Computed values

formula, symmetry, method, volume [Å³ per atom]
PbCaZrTiO6, F-43m, SevenNet-0 (machine-learned potential), 13.4